α-cristobalite SiO2(101) slab terminated by 2.4 Me3SiO and 2.4 OH groups per nm² of surface, intact adsorbed Sn(NMe2)4, 0.61 nm⁻² coverage by r²SCAN on r²SCAN+rVV10 geometries (remark: one of several forms of this termination; at best metastable, as a reacted form is lower) => shift of the vacuum level by the adsorbate (relative to the adsorbate-free surface) -0.20 eV
fluorinated monoclinic HfO2(-111) with a surface F density of 18.3 × 10¹⁴ cm⁻², intact adsorbed HfCp(NMe2)3, 0.76 nm⁻² coverage by r²SCAN on r²SCAN+rVV10 geometries (remark: the surface is metastable, as it has a lower form; a bond of the surface opens) => shift of the vacuum level by the adsorbate (relative to the adsorbate-free surface) -2.11 eV
hydroxylated monoclinic ZrO2(-111), with 4.5 bridging OH per nm², intact adsorbed W(CO)6, coverage 0.75 per nm² by r²SCAN on r²SCAN+rVV10 geometries => shift of the vacuum level by the adsorbate (relative to the adsorbate-free surface) -0.22 eV
clean β-Si3N4(0001) surface, intact adsorbed Ti(OiPr)4, 0.67 nm⁻² coverage by r²SCAN on r²SCAN+rVV10 geometries (remark: the surface is metastable, as it has a lower form) => shift of the vacuum level by the adsorbate (relative to the adsorbate-free surface) -1.58 eV